B2Ge2O8Sr in Pnma, No. 62, (001) slab, outermost layer SrO3, subsurface 2 B, from the bulk band edges by HSE => IP 8.09 eV
Cs2Ni3S4 in P63/mmc, No. 194, strontium substitutional on cesium, defect formation energy minimized over growth conditions by r2SCAN+rVV10 with HSE06 band edges (remark: further charges may be stable) => energy of formation for net charge +1 with the electron chemical potential at the VBM 0.61 eV
InSSb in C2/m, No. 12, neutral indium vacancy defect, In-rich by r2SCAN+rVV10 => energy of formation with atoms fixed at their unrelaxed positions 3.99 eV
Mn11Pd21 in P4/mmm, No. 123, dilute Cu impurity by r²SCAN (remark: it replaces Pd) => ΔH_soln (at solute saturation) -0.26 eV, volume change of the host lattice -3.4 Å³ per solute atom
Cs2H12N6Sn in P-3, No. 147, barium substitutional on cesium, chemical potential limit: equilibrium with host decomposition phases by r2SCAN+rVV10 with HSE06 band edges => E_form (EF at midgap) -0.20 eV
AgCu2PS4 in Pmn21, No. 31 by r²SCAN => minimum P–S interatomic distance 2.08 Å, minimum Cu–S interatomic distance 2.28 Å, minimum Ag–S interatomic distance 2.51 Å
Ag2GaAlO4 in P-3m1, Al vacancy, in equilibrium with the phases into which the crystal would decompose by r2SCAN with HSE06 band edges => E_form (EF at midgap) 4.65 eV
Mg5Pd6Si in Cmmm, (001) surface, ending in half a plane of Mg over 3 Pd by r²SCAN => isotropic part of the surface stress tensor (positive for tension) 1.0 N/m
Cs2TeI6 in Fm-3m, interstitial H by HSE (remark: further charges may be stable) => (+1/0) CTL above the VBM 1.29 eV, (+1/0) CTL below the CBM 0.48 eV, (0/−1) CTL above the VBM 1.75 eV, (0/−1) CTL below the CBM 0.02 eV
Ba3In4Mg7 in C2/m, No. 12, (001) slab, outermost layer Mg, subsurface Mg and BaIn by r²SCAN => WF 2.98 eV
O8Ta2Zn3 in C2/c, No. 15 by r²SCAN => minimum Ta–O interatomic distance 1.89 Å, minimum Zn–O interatomic distance 1.92 Å
NdIr2Si2 in I4/mmm, neutral Ir vacancy, Ir-rich by r²SCAN => energy of formation with atoms fixed at their unrelaxed positions 2.84 eV, change in net magnetisation with 4f moments omitted 0.0 Bohr magnetons
AsSeTi in Immm, No. 71, (001) slab, outermost layer Se, subsurface Ti by r²SCAN => WF 5.59 eV
Ca3SrTe4 in Cmmm, No. 65, tellurium vacancy defect, lattice site 4i, frac. coords [0, 0.25, 0] by DD-RSH-CAM (remark: further charges may be stable) => (+2/+1) CTL above the VBM 1.40 eV, (+2/+1) CTL below the CBM 1.36 eV, (+1/0) CTL above the VBM 2.19 eV, (+1/0) CTL below the CBM 0.57 eV
Fe2PtRh in P4/mmm, No. 123, (100) slab, outermost layer FeRh, subsurface FePt and, on the other side, outermost layer FePt, subsurface FeRh by r²SCAN => mean specific surface energy 2.54 J/m^2, mean surface stress (fxx + fyy)/2 (tension positive) 2.8 N/m
Hf0.75Sn0.25O2 in P21/c, random alloy by r²SCAN => ΔE_mix 34.9 meV per atom, enthalpic interaction parameter 0.559 eV per shared site, theoretical density 9.31 g/cm^3, excess volume over the linear Vegard interpolation between end members -0.2 %